Computed values

Si(100)-(2×1) with coadsorbed NH2 and H (one pair per dimer, all NH2 along one edge of the dimer row), band of the N-H stretch of NH bonded to Hf and Si (one mode per cell) at the reacting site after the step N-H* + HfCl4 → N-HfCl3* + HCl, simulation cell of 1.2 nm² by DFT (PBEsol) (remark: not checked against measurements; the product may have lower forms; rough, from few k-points) -> infrared intensity (per cell, summed over both in-plane directions) 400 km/mol
hydroxylated α-cristobalite SiO2(101) (single silanols, 4.9 OH/nm²), band of the bend of NH bonded to Hf and N (mixed with the Hf-N stretch of NH bonded to Hf and N; the lower in wavenumber of 2 such; one mode per cell) at the reacting site after the step O-HfCl3* + N2H4 → O-HfCl2(NHNH2)* + HCl (earlier: HfCl4 binds at O-H and loses Cl as HCl), simulation cell of 1.6 nm² by r2SCAN+rVV10 (remark: not checked against measurements; the product may have lower forms; less sure, as it couples to atoms that were held) -> infrared intensity (per cell, field normal to the surface) 2.5 km/mol